According to r2SCAN+rVV10, a free-standing (001) film of 6 cation layers cut from tetragonal (P42/nmc) HfO2 (indexed on a 3.6 × 3.6 × 5.2 Å cell, at +3% biaxial strain, bare) (remark: not checked against measurements; it may have no barrier to the lower form; only metastable) has a mean cation Bader charge in cation layer 1 (counted from the surface, mean of both faces) of 2.58 e, a mean cation Bader charge in cation layer 2 (counted from the surface, mean of both faces) of 2.64 e and a mean cation Bader charge in cation layer 3 (counted from the surface, mean of both faces) of 2.66 e.